First-principles data

Calculations on orthorhombic Ta3Ir5 [Amm2] (external pressure of 6 GPa) with OFR2 yield a density of states within about 0.2 eV of the Fermi level of 0.546 states/eV per atom.

Calculations on trigonal ZrWGeS6 [P3m1] with MVS yield a density of states within about 0.2 eV of the Fermi level of 0.189 states/eV per atom.

Calculations on ZrSSe [R-3m] (on the lattice of PtSSe) with TM yield a density of states within about 0.2 eV of the Fermi level of 0.102 states/eV per atom.

With LDA, we obtain for monoclinic ordered Zr0.5Ti0.5Te2 [C2/m] (external pressure of 2 GPa) a density of states within about 0.2 eV of the Fermi level of 0.405 states/eV per atom.

With r²SCAN, we obtain for hexagonal TiRuAs [P-62m] a density of states within about 0.2 eV of the Fermi level of 0.728 states/eV per atom.

With r²SCAN, we obtain for NbAg5 [P4/mmm] a density of states within about 0.2 eV of the Fermi level of 0.516 states/eV per atom.

With optB88-vdW, we obtain for fluorite-type nickel disilicide a density of states within about 0.2 eV of the Fermi level of 0.304 states/eV per atom and a mean Fermi velocity of 7.148 10⁵ m/s.

Calculations on Hf2Ge [I4/mcm] (+0.5% uniaxial strain along [110]) with optB88-vdW yield a density of states within about 0.2 eV of the Fermi level of 0.352 states/eV per atom, an energy relative to the unstrained cell of 0.315 meV/atom and a uniaxial stress, positive in tension of 1.016 GPa.

Calculations on La2HfN [Immm] with GGA-PBEsol yield a density of states within about 0.2 eV of the Fermi level of 0.983 states/eV per atom, a mean Fermi velocity of 3.013 10⁵ m/s, a shear modulus (Hill average) of 26.18 GPa, a Young's modulus (Hill average) of 66.51 GPa, a Poisson's ratio (Hill average) of 0.271 and a longitudinal speed of sound in a polycrystal of 3.232 km/s.

With GGA-PBEsol, we obtain for tetragonal W4CuAl5 [P4/mmm] a density of states within about 0.2 eV of the Fermi level of 0.630 states/eV per atom.

Calculations on orthorhombic Sc2AgGa3 [Pmm2] (external pressure of 16 GPa) with r²SCAN yield a density of states within about 0.2 eV of the Fermi level of 0.484 states/eV per atom.

With N12-SX, we obtain for B2 CoGa [Pm-3m] (+2% (111) biaxial strain) a density of states within about 0.2 eV of the Fermi level of 0.258 states/eV per atom, a mean Fermi velocity of 4.747 10⁵ m/s, an energy relative to the unstrained cell of 10.31 meV/atom and a mean in-plane stress, positive in tension of 7.468 GPa.

With TPSS, we obtain for tetragonal ZrNbRe2 [P4/mmm] (sheared by +3.38% between the [100] and [001] axes) a density of states within about 0.2 eV of the Fermi level of 0.604 states/eV per atom and a mean Fermi velocity of 5.284 10⁵ m/s.

With HSE, we obtain for TiNiGa [P-62m] a density of states within about 0.2 eV of the Fermi level of 0.341 states/eV per atom.

With HSE, we obtain for cubic VRu2Si [Fm-3m] (external pressure of 10 GPa) (remark: not the ground state) a density of states within about 0.2 eV of the Fermi level of 0.403 states/eV per atom, a spin polarisation near the Fermi level of 99.75 % and a largest spin moment on one atom of 1.104 μB.

With LDA, we obtain for tetragonal PbMgBiH [P4/nmm] (fixed BaMgBiH cell) a density of states within about 0.2 eV of the Fermi level of 0.155 states/eV per atom.

Calculations on tetragonal Cd3SnSeTe3 [P4/mmm] with HSE yield a density of states within about 0.2 eV of the Fermi level of 0.170 states/eV per atom.

Calculations on tetragonal ordered TaVW0.5Mo0.5 [P4mm] (fixed Ta2V2WCr cell) with HISS yield a density of states within about 0.2 eV of the Fermi level of 0.779 states/eV per atom.

With WC, we obtain for MoAlB MAB phase a density of states within about 0.2 eV of the Fermi level of 0.236 states/eV per atom.

Calculations on BaAgC2 [P4/mmm] with OFR2 yield a density of states within about 0.2 eV of the Fermi level of 0.940 states/eV per atom.

Calculations on tetragonal TiAu2 [I4/mmm] with PBEsol+SOC yield a density of states within about 0.2 eV of the Fermi level of 0.637 states/eV per atom, a largest spin moment on one atom of 0.244 μB and a largest orbital moment on one atom, in size of 0.046 μB.

With r²SCAN, we obtain for BaSn2 [Imma] a density of states within about 0.2 eV of the Fermi level of 0.359 states/eV per atom.

Calculations on tetragonal ZrRuCoP2 [I-4m2] with r²SCAN+rVV10 yield a density of states within about 0.2 eV of the Fermi level of 0.394 states/eV per atom.

With GGA-PBEsol, we obtain for tetragonal Au2ScBO4 [I-4] (fixed Ag2ScBO4 cell) a density of states within about 0.2 eV of the Fermi level of 0.247 states/eV per atom.